First-principles data

PBEsol (partly with r2SCAN force constants) + T-matrix and Boltzmann transport gives Zn on C's site in 3C-SiC [F-43m] (charge +4, Zn relaxed off the site, like an interstitial beside a vacancy, no free-carrier scattering, 1e20 defects/cm³) (remark: the same calculation in r2SCAN missed its lab check on dopants that give free carriers; may not be converged in the phonon mesh; from a small supercell, whose images affect the defect strongly) a κL (300 K, defect mass perturbation only) of 234 W/mK.